## ordered MgS0.8Te0.2 in I-4m2, tetragonal, under biaxial strain of -1% in the (001) plane
SG4 results
volume per atom: 24.2 Å^3/atom